DFT (LDA) run on Ti2MnBe (Fm-3m) finished: average DOS within approximately ±0.4 eV of the Fermi level = 0.664 states/eV per atom
WC run on MnP-type nickel germanide, (100)-oriented surface, 5.3-Å-thick slab finished: work function Φ = 4.46 eV
rev-vdW-DF2 run on RuIr2NiSi8 (Cmmm), Ga substituting for Ir, 1 in 4 (remark: doubtful: it includes the strain energy of another functional's geometry) finished: substitution energy E_sub = 2.24 eV
DFT-PBEsol run on Ni3TeO6 (R3), neutral Ni vacancy (site 2 of 3), 40-atom cell finished: M_tot per cell = 8.005 μ_B, largest single-site spin moment (m_max) = 1.483 μ_B
DFT-PBE run on cubic ordered GaSb₀.₇₅As₀.₂₅ (P4̄3m) finished: average DOS within approximately ±0.4 eV of the Fermi level = 0.045 states/eV per atom, arithmetic mean of the Voigt and Reuss shear moduli = 30.98 GPa, Young's modulus E in the Hill approximation = 76.56 GPa, excess enthalpy over a mechanical mixture of F4̄3m GaSb and F4̄3m GaAs = 21.00 meV/atom, ν_VRH = 0.235, calculated Vickers hardness (empirical relation) = 4.678 GPa
DFT-r2SCAN run on trigonal AlAsGaP (P3m1), Si substitutional on As, 1 in every 9 substituted finished: theoretical widest gap in the density of states around EF = 1.316 eV, theoretical electronic gap between occupied and empty levels = 0.000 eV
DFT-PBE run on orthorhombic CdO₄SnZn (Pmc2₁) finished: E_f = -1.36 eV atom⁻¹
SevenNet-l3i5 (machine-learned potential) run on InSc3O6 (R3) finished: E_f = -3.02 eV atom⁻¹